DFT results

Ru2NbMo (I4/mmm), +1.8% [001]/[110] shear strain | DFT-r2SCAN | density of states within about 0.2 eV of the Fermi level: 1.164 states/eV per atom | mean Fermi velocity: 4.490 10⁵ m/s | energy relative to the unstrained cell: 1.570 meV/atom | shear stress: 1.837 GPa
Au3Sn (P-6m2) | DFT-PBE | density of states within about 0.2 eV of the Fermi level: 0.315 states/eV per atom | mean Fermi velocity: 11.40 10⁵ m/s
PtVSi (F-43m), constrained to the TaPtSi lattice | DFT-PBEsol | density of states within about 0.2 eV of the Fermi level: 0.930 states/eV per atom | mean Fermi velocity: 1.332 10⁵ m/s | spin polarisation near the Fermi level: 99.74 % | largest spin moment on one atom: 1.030 μB
MoVP2I2 (P-6m2), at 0.5 GPa | rev-vdW-DF2 | density of states within about 0.2 eV of the Fermi level: 0.910 states/eV per atom | spin polarisation near the Fermi level: 55.09 % | largest spin moment on one atom: 1.471 μB
CuBiS2 (P3m1) | DFT-PBEsol | density of states within about 0.2 eV of the Fermi level: 0.523 states/eV per atom | mean Fermi velocity: 3.518 10⁵ m/s
P3Sb (Pm) | DFT-PBEsol | density of states within about 0.2 eV of the Fermi level: 0.201 states/eV per atom | shear modulus (Hill average): 27.15 GPa | Young's modulus (Hill average): 69.55 GPa | Poisson's ratio (Hill average): 0.281 | longitudinal speed of sound in a polycrystal: 4.476 km/s | transverse speed of sound in a polycrystal: 2.471 km/s
NbZrC2 (R-3m), constrained to the TiNbC2 lattice | r²SCAN+rVV10 | density of states within about 0.2 eV of the Fermi level: 0.265 states/eV per atom | mean Fermi velocity: 7.260 10⁵ m/s
Ni6CoPd (R-3m), at 20 GPa | vdW-DF-C09 | density of states within about 0.2 eV of the Fermi level: 1.538 states/eV per atom | spin polarisation near the Fermi level: -54.43 % | largest spin moment on one atom: 1.768 μB
RhRu (R-3m) | optB88-vdW | density of states within about 0.2 eV of the Fermi level: 1.101 states/eV per atom | mean Fermi velocity: 5.940 10⁵ m/s
MnCd2ZnO4 (P3m1) | DFT-PBE | density of states within about 0.2 eV of the Fermi level: 0.085 states/eV per atom | spin polarisation near the Fermi level: 57.93 % | largest spin moment on one atom: 4.627 μB
Co3RuSi4 (R3), under biaxial strain of -2% in the (0001) plane | DFT-PBEsol | density of states within about 0.2 eV of the Fermi level: 0.570 states/eV per atom | spin polarisation near the Fermi level: -28.24 % | largest spin moment on one atom: 0.243 μB | energy relative to the unstrained cell: 11.69 meV/atom | mean in-plane stress, positive in tension: -8.598 GPa
Al4Ni3Pt (P4/mmm) | DFT (LDA) | density of states within about 0.2 eV of the Fermi level: 0.403 states/eV per atom
HfZrTiN3 (P3m1), +2.25% biaxial strain in the (0001) plane, other dimensions held | DFT-PBE | density of states within about 0.2 eV of the Fermi level: 0.366 states/eV per atom
ordered Ta0.5Nb0.5W (F-43m) | PBE+SOC | density of states within about 0.2 eV of the Fermi level: 0.694 states/eV per atom | mean Fermi velocity: 6.636 10⁵ m/s
simple cubic Bi (Pm-3m) | DFT-r2SCAN | density of states within about 0.2 eV of the Fermi level: 0.548 states/eV per atom | mean Fermi velocity: 17.18 10⁵ m/s
CuPd3 (Cmmm), constrained to the Ni3Cu lattice | WC | density of states within about 0.2 eV of the Fermi level: 0.761 states/eV per atom
WB2 (R-3m) | DFT-r2SCAN | density of states within about 0.2 eV of the Fermi level: 0.281 states/eV per atom
PtIrSi2 (P21/m), +1.5% equibiaxial strain in (100), other strain components zero | DFT-PBEsol | density of states within about 0.2 eV of the Fermi level: 0.138 states/eV per atom | energy relative to the unstrained cell: 9.513 meV/atom | mean in-plane stress, positive in tension: 6.815 GPa
Ni2Pd2SiGe3 (Pm) | AM05 | density of states within about 0.2 eV of the Fermi level: 0.361 states/eV per atom
RuPd3Pt2Si3 (Pm), -1.5% [100] uniaxial strain | DFT-PBEsol | density of states within about 0.2 eV of the Fermi level: 0.405 states/eV per atom | energy relative to the unstrained cell: 1.259 meV/atom | uniaxial stress, positive in tension: -1.903 GPa
Sn2Au3Ni3 (Pmm2) | DFT-r2SCAN | density of states within about 0.2 eV of the Fermi level: 0.553 states/eV per atom
Th2SbN2 (I4/mmm), at 2 GPa | PBEsol+SOC | density of states within about 0.2 eV of the Fermi level: 0.222 states/eV per atom
HfTaC2 (P-6m2), constrained to the TaNbC2 lattice | SCAN | density of states within about 0.2 eV of the Fermi level: 0.251 states/eV per atom | mean Fermi velocity: 6.729 10⁵ m/s
Al2CdSc4Mg (R-3m), under biaxial strain of -2% in the (10-10) plane | DFT (LDA) | density of states within about 0.2 eV of the Fermi level: 0.719 states/eV per atom | energy relative to the unstrained cell: 8.432 meV/atom | mean in-plane stress, positive in tension: -3.535 GPa
Pt2MoAl (Pmm2) | DFT-PBEsol | density of states within about 0.2 eV of the Fermi level: 0.556 states/eV per atom | mean Fermi velocity: 3.623 10⁵ m/s
NbScS4 (P2/m), under biaxial strain of +0.75% in the (100) plane | PBE+D3(BJ) | density of states within about 0.2 eV of the Fermi level: 0.127 states/eV per atom | energy relative to the unstrained cell: 0.860 meV/atom | mean in-plane stress, positive in tension: 1.125 GPa
PbGe2Si7 (R3m) | DFT-PBEsol | density of states within about 0.2 eV of the Fermi level: 0.113 states/eV per atom
breithauptite (NiSb) (P63/mmc) | PW91 | density of states within about 0.2 eV of the Fermi level: 0.500 states/eV per atom | mean Fermi velocity: 6.164 10⁵ m/s
Zn3MgP2S (P4/mmm) | DFT-r2SCAN | density of states within about 0.2 eV of the Fermi level: 0.323 states/eV per atom
VSrN2 (P4/nmm), at 20 GPa | DFT-r2SCAN | density of states within about 0.2 eV of the Fermi level: 0.641 states/eV per atom
PbSi3C2Ge2 (P3m1) | SCAN (remark: doubtful) | density of states within about 0.2 eV of the Fermi level: 0.151 states/eV per atom
CoMo2S4 (C2/m), under biaxial strain of -1% in the (010) plane | GFN1-xTB (tight binding) | density of states within about 0.2 eV of the Fermi level: 0.745 states/eV per atom | energy relative to the unstrained cell: 2.192 meV/atom | mean in-plane stress, positive in tension: -2.161 GPa